DFT results

chalcopyrite ZnSnP₂ [I4̄2d] by DFT-r2SCAN → band gap temperature coefficient near 300 K at fixed lattice (r2SCAN phonons) -0.288 meV/K